First-principles data

TiSnGe2O8 (space group #44) | PET-MAD-S 1.6 (machine-learned potential) | lowest ω_opt(Γ) (< 0 if imaginary) 110.7 cm-1 | κ_l,avg (300 K) 12.69 W m-1 K-1 | average lattice thermal conductivity of the isotopically pure crystal at 300 K 12.95 W m-1 K-1